Calculated properties

With r2SCAN+rVV10, we obtain for the (0 0 1) face of orthorhombic Rb2Pt3S4 [Fmmm] (outermost layer Rb, subsurface 2 S) a surface relaxation Δz of the outer Rb atoms (relative to the slab center, outward positive) of 0.00 Å.